Simulation summary

- As3GeSe4Y8 in R-3m, #166: r2SCAN arsenic 4s band centre (filled states only, Fermi level at zero) -11.43 eV, number of 4p electrons per arsenic atom in filled states 4.0, arsenic 4p band centre (filled states only, Fermi level at zero) -3.29 eV, number of 4p electrons per selenium atom in filled states 4.7, selenium 4p band centre (filled states only, Fermi level at zero) -4.82 eV
- C2ScSn2Zr3 in P3m1, #156: r2SCAN tin 5p band centre (filled states only, Fermi level at zero) -2.80 eV, number of 2p electrons per carbon atom in filled states 3.3, carbon 2p band centre (filled states only, Fermi level at zero) -3.09 eV
- YbRu2P2 in I4/mmm: r2SCAN phosphorus 3p band centre (filled states only, Fermi level at zero) -5.38 eV
- AsP2S3Y6 in C2/m, #12: r2SCAN phosphorus 3p band centre (filled states only, Fermi level at zero) -3.42 eV, number of 3p electrons per sulfur atom in filled states 4.7, sulfur 3p band centre (filled states only, Fermi level at zero) -5.22 eV